Computed values

harmonic transition-state theory on optB88-vdW//rev-vdW-DF2 gives the dissociation of adsorbed HF into adsorbed F and H on the Ni-terminated δ-Ni2Si(100) surface (lattice parameters b < a < c) (remark: the same calculation in rev-vdW-DF2 missed its lab check on barriers) a log10 of the forward rate coefficient in s⁻¹ at 200 °C of 7.8, a log10 of the forward rate coefficient in s⁻¹ at 300 °C of 8.5, a log10 of the forward rate coefficient in s⁻¹ at 400 °C of 9.0, a log10 of the reverse rate constant in s⁻¹ at 300 °C, per site at unit coverages of 1.4 and a log10 of the reactive sticking probability at 300 °C of -3.3.
harmonic transition-state theory on optB88-vdW//rev-vdW-DF2 gives Mo(CO)5(ads) → Mo(CO)4(ads) + CO(ads) on Si-terminated t-MoSi2(112) (remark: the same calculation in rev-vdW-DF2 missed its lab check on barriers) a log10 of the forward rate coefficient in s⁻¹ at 200 °C of 7.2, a log10 of the forward rate coefficient in s⁻¹ at 300 °C of 8.0, a log10 of the forward rate coefficient in s⁻¹ at 400 °C of 8.6 and a log10 of the reverse rate constant in s⁻¹ at 300 °C, per site at unit coverages of 7.9.
harmonic transition-state theory on RPBE//rev-vdW-DF2 predicts that the reaction Ir(cyclo[CCHCHCHCH])(CO)2* → Ir(CO)2* + cyclo[CCHCHCHCH]* on Si-terminated IrSi(011) (axes b < a < c) has a log10 of the forward rate coefficient in s⁻¹ at 200 °C of 7.5, a log10 of the forward rate coefficient in s⁻¹ at 300 °C of 8.6, a log10 of the forward rate coefficient in s⁻¹ at 400 °C of 9.4 and a log10 of the reverse rate constant in s⁻¹ at 300 °C, per site at unit coverages of 4.6.
harmonic transition-state theory on rev-vdW-DF2 gives *N(CH3)2 → *CH3NCH2 + *H on the Co/Si-terminated CoSi(100) facet (remark: this method missed its lab check on barriers) a log10 of the forward rate coefficient in s⁻¹ at 200 °C of 5.8, a log10 of the forward rate coefficient in s⁻¹ at 300 °C of 7.0, a log10 of the forward rate coefficient in s⁻¹ at 400 °C of 7.9 and a log10 of the reverse rate constant in s⁻¹ at 300 °C, per site at unit coverages of 8.4.
harmonic transition-state theory on rev-vdW-DF2 predicts that the reaction SiCl2OCH(CH2N(CH3)2)(CH3)* → SiClOCH(CH2N(CH3)2)(CH3)* + Cl* on Ni/Si-terminated NiSi(111) (remark: this method missed its lab check on barriers) has a log10 of the forward rate coefficient in s⁻¹ at 200 °C of 10.9, a log10 of the forward rate coefficient in s⁻¹ at 300 °C of 11.3, a log10 of the forward rate coefficient in s⁻¹ at 400 °C of 11.5 and a log10 of the reverse rate constant in s⁻¹ at 300 °C, per site at unit coverages of 6.1.
harmonic transition-state theory on rev-vdW-DF2 gives the dissociation of adsorbed TiI into adsorbed Ti and adsorbed I on the Si-terminated (111) surface of C54 TiSi2 (remark: this method missed its lab check on barriers) a log10 of the forward rate coefficient in s⁻¹ at 200 °C of 3.1, a log10 of the forward rate coefficient in s⁻¹ at 300 °C of 4.7, a log10 of the forward rate coefficient in s⁻¹ at 400 °C of 5.8 and a log10 of the reverse rate constant in s⁻¹ at 300 °C, per site at unit coverages of 12.1.
harmonic transition-state theory on rev-vdW-DF2 predicts that cyclo[C(C(CH2)2)CCHC(CH3)CHCH]_ad → cyclo[C(C(CH)(CH2))CCHC(CH3)CHCH]_ad + H_ad on the (10-15) surface of Ru (remark: this method missed its lab check on barriers) has a log10 of the forward rate coefficient in s⁻¹ at 200 °C of 9.4, a log10 of the forward rate coefficient in s⁻¹ at 300 °C of 10.1, a log10 of the forward rate coefficient in s⁻¹ at 400 °C of 10.6 and a log10 of the reverse rate constant in s⁻¹ at 300 °C, per site at unit coverages of 5.8.
harmonic transition-state theory on rev-vdW-DF2 gives *Al(C2H5)2Cl → *Al(C2H5)2 + *Cl on the Al/Sc-terminated Al3Sc(111) facet (remark: this method missed its lab check on barriers; no saddle was found on the path) a log10 of the forward rate coefficient in s⁻¹ at 200 °C of 11.8, a log10 of the forward rate coefficient in s⁻¹ at 300 °C of 12.1, a log10 of the forward rate coefficient in s⁻¹ at 400 °C of 12.3, a log10 of the reverse rate constant in s⁻¹ at 300 °C, per site at unit coverages of 11.5 and a log10 of the reactive sticking probability at 300 °C of 0.0.
harmonic transition-state theory on r²SCAN+rVV10//rev-vdW-DF2 predicts that the surface reaction MoCl5* + H* → MoCl4* + HCl* on the Si-terminated Mo5Si3(110) surface (remark: the same calculation in rev-vdW-DF2 missed its lab check on barriers; only an estimate, as no saddle converged; further bonds break past the saddle) has a base-10 logarithm of the per-site forward rate constant in s⁻¹ at 200 °C and unit coverages of -10.5, a base-10 logarithm of the per-site forward rate constant in s⁻¹ at 300 °C and unit coverages of -6.0 and a base-10 logarithm of the per-site forward rate constant in s⁻¹ at 400 °C and unit coverages of -2.9.
harmonic transition-state theory on rev-vdW-DF2 predicts that the Langmuir–Hinshelwood reaction between Al(N(CH3)2)3* and RhCl(PF3)2* yielding Al(N(CH3)2)3Cl* and Rh(PF3)2* on the Al/Rh-terminated RhAl(110) slab (remark: this method missed its lab check on barriers; the saddle is only one stage's, and another may be higher; a much lower path may exist; DFT didn't follow the whole path) has a base-10 logarithm of the per-site forward rate constant in s⁻¹ at 200 °C and unit coverages of -11.8, a base-10 logarithm of the per-site forward rate constant in s⁻¹ at 300 °C and unit coverages of -7.8, a base-10 logarithm of the per-site forward rate constant in s⁻¹ at 400 °C and unit coverages of -4.9 and a log10 of the reverse rate constant in s⁻¹ at 300 °C, per site at unit coverages of -11.1.
harmonic transition-state theory on RPBE//rev-vdW-DF2 predicts that the reaction RuH(PF3)2* → RuH(PF3)* + PF3* on Al-terminated RuAl(100) (remark: only an estimate, as no saddle converged) has a log10 of the forward rate coefficient in s⁻¹ at 200 °C of -7.2, a log10 of the forward rate coefficient in s⁻¹ at 300 °C of -3.5 and a log10 of the forward rate coefficient in s⁻¹ at 400 °C of -0.9.
harmonic transition-state theory on RPBE//rev-vdW-DF2 predicts that CCCHCCC* dissociation into CCHCC* and C2* on the Al/Ir-terminated IrAl(110) surface has a log10 of the forward rate coefficient in s⁻¹ at 200 °C of -3.8, a log10 of the forward rate coefficient in s⁻¹ at 300 °C of -0.9, a log10 of the forward rate coefficient in s⁻¹ at 400 °C of 1.1 and a log10 of the reverse rate constant in s⁻¹ at 300 °C, per site at unit coverages of 1.2.
harmonic transition-state theory on RPBE//rev-vdW-DF2 gives the CH3CCCCH3 + O → CH3CCCCH2 + OH reaction with all species adsorbed on Mo(110) a base-10 logarithm of the per-site forward rate constant in s⁻¹ at 200 °C and unit coverages of -2.9, a base-10 logarithm of the per-site forward rate constant in s⁻¹ at 300 °C and unit coverages of -0.2, a base-10 logarithm of the per-site forward rate constant in s⁻¹ at 400 °C and unit coverages of 1.7 and a log10 of the reverse rate constant in s⁻¹ at 300 °C, per site at unit coverages of 9.2.
harmonic transition-state theory on RPBE//rev-vdW-DF2 gives the reaction AlH* → Al* + H* on Al-terminated γ-TiAl(110) a log10 of the forward rate coefficient in s⁻¹ at 200 °C of 2.0, a log10 of the forward rate coefficient in s⁻¹ at 300 °C of 3.9, a log10 of the forward rate coefficient in s⁻¹ at 400 °C of 5.2 and a log10 of the reverse rate constant in s⁻¹ at 300 °C, per site at unit coverages of 6.4.
harmonic transition-state theory on optB88-vdW//rev-vdW-DF2 predicts that loss of one H atom from adsorbed CH3CC to the surface, forming CH2CC* and H*, on Al-terminated CuAl2(001) (θ phase) (remark: the same calculation in rev-vdW-DF2 missed its lab check on barriers; the surface itself rearranges) has a log10 of the forward rate coefficient in s⁻¹ at 200 °C of 2.5, a log10 of the forward rate coefficient in s⁻¹ at 300 °C of 4.5, a log10 of the forward rate coefficient in s⁻¹ at 400 °C of 5.8 and a log10 of the reverse rate constant in s⁻¹ at 300 °C, per site at unit coverages of 3.2.
harmonic transition-state theory on r²SCAN+rVV10//rev-vdW-DF2 predicts that the loss of one O atom from adsorbed HCO to the Rh(111) surface, leaving CH* and O*, at an oxygen precoverage of 7.9 atoms per nm² (1.01 nm² cell) (remark: the same calculation in rev-vdW-DF2 missed its lab check on clean surfaces' barriers; the layer rearranges into a higher form than its reference, and a lower one may exist; the search may have missed a lower arrangement of the layer; the slab's lower magnetic state isn't used) has a log10 of the forward rate coefficient in s⁻¹ at 200 °C of -7.6, a log10 of the forward rate coefficient in s⁻¹ at 300 °C of -4.1, a log10 of the forward rate coefficient in s⁻¹ at 400 °C of -1.6 and a log10 of the reverse rate constant in s⁻¹ at 300 °C, per site at unit coverages of 0.3.
harmonic transition-state theory on RPBE//rev-vdW-DF2 predicts that loss of one I atom from adsorbed SiI3OH to the surface, forming SiI2OH* and I*, on Si-terminated Mo3Si(110) (remark: the barrier may be too low, as DFT didn't follow the whole path) has a log10 of the forward rate coefficient in s⁻¹ at 200 °C of 9.0, a log10 of the forward rate coefficient in s⁻¹ at 300 °C of 9.7, a log10 of the forward rate coefficient in s⁻¹ at 400 °C of 10.1, a log10 of the reverse rate constant in s⁻¹ at 300 °C, per site at unit coverages of 3.4 and a log10 of the reactive sticking probability at 300 °C of -2.4.
harmonic transition-state theory on RPBE//rev-vdW-DF2 predicts that the reaction Ni(tmeda)(C2H5)Cl* + H* → Ni(tmeda)Cl* + C2H6* on Al/Ni-terminated NiAl(110) (tmeda: tetramethylethylenediamine) (remark: further bonds break past the saddle) has a base-10 logarithm of the per-site forward rate constant in s⁻¹ at 200 °C and unit coverages of 4.5, a base-10 logarithm of the per-site forward rate constant in s⁻¹ at 300 °C and unit coverages of 6.1, a base-10 logarithm of the per-site forward rate constant in s⁻¹ at 400 °C and unit coverages of 7.2 and a log10 of the reverse rate constant in s⁻¹ at 300 °C, per site at unit coverages of -7.7.
harmonic transition-state theory on r²SCAN+rVV10//rev-vdW-DF2 gives the reaction CH3CH* → CH3* + CH* on Mo/N-terminated β-Mo2N(001) (remark: the same calculation in rev-vdW-DF2 missed its lab check on barriers) a log10 of the forward rate coefficient in s⁻¹ at 200 °C of 6.3, a log10 of the forward rate coefficient in s⁻¹ at 300 °C of 7.5, a log10 of the forward rate coefficient in s⁻¹ at 400 °C of 8.4 and a log10 of the reverse rate constant in s⁻¹ at 300 °C, per site at unit coverages of 1.3.
harmonic transition-state theory on r²SCAN+rVV10//rev-vdW-DF2 gives HI_ads → H_ads + I_ads on Al3Ta(110), Al-terminated (remark: the same calculation in rev-vdW-DF2 missed its lab check on barriers; no saddle, as the path falls straight to the products) a log10 of the forward rate coefficient in s⁻¹ at 200 °C of 13.0, a log10 of the forward rate coefficient in s⁻¹ at 300 °C of 13.1, a log10 of the forward rate coefficient in s⁻¹ at 400 °C of 13.1, a log10 of the reverse rate constant in s⁻¹ at 300 °C, per site at unit coverages of 1.0 and a log10 of the reactive sticking probability at 300 °C of 0.0.
harmonic transition-state theory on RPBE//rev-vdW-DF2 predicts that CH3C(C)NH2(ads) → CH2C(C)NH2(ads) + H(ads) on the Co(0001) surface (remark: the program warned about an electronic state) has a log10 of the forward rate coefficient in s⁻¹ at 200 °C of 1.0, a log10 of the forward rate coefficient in s⁻¹ at 300 °C of 3.1, a log10 of the forward rate coefficient in s⁻¹ at 400 °C of 4.6 and a log10 of the reverse rate constant in s⁻¹ at 300 °C, per site at unit coverages of 3.8.
harmonic transition-state theory on r²SCAN+rVV10//rev-vdW-DF2 gives the dissociation of adsorbed WI into adsorbed W and I on Si-terminated tetragonal WSi2(112) (remark: the same calculation in rev-vdW-DF2 missed its lab check on barriers) a log10 of the forward rate coefficient in s⁻¹ at 200 °C of -6.0, a log10 of the forward rate coefficient in s⁻¹ at 300 °C of -2.8, a log10 of the forward rate coefficient in s⁻¹ at 400 °C of -0.5 and a log10 of the reverse rate constant in s⁻¹ at 300 °C, per site at unit coverages of 6.5.
harmonic transition-state theory on r²SCAN+rVV10//rev-vdW-DF2 gives CHCHCHCHCH(ads) → CHCHCHCHC(ads) + H(ads) on the W(110) surface (remark: the same calculation in rev-vdW-DF2 missed its lab check on barriers) a log10 of the forward rate coefficient in s⁻¹ at 200 °C of 9.3, a log10 of the forward rate coefficient in s⁻¹ at 300 °C of 10.1, a log10 of the forward rate coefficient in s⁻¹ at 400 °C of 10.6 and a log10 of the reverse rate constant in s⁻¹ at 300 °C, per site at unit coverages of 3.5.
harmonic transition-state theory on rev-vdW-DF2 gives *HCO → *CO + *H on the Co/Si-terminated CoSi2(110) facet (remark: this method missed its lab check on barriers; the saddle is mainly another motion than the bond's breaking) a log10 of the forward rate coefficient in s⁻¹ at 200 °C of 6.4, a log10 of the forward rate coefficient in s⁻¹ at 300 °C of 7.7, a log10 of the forward rate coefficient in s⁻¹ at 400 °C of 8.6 and a log10 of the reverse rate constant in s⁻¹ at 300 °C, per site at unit coverages of 1.6.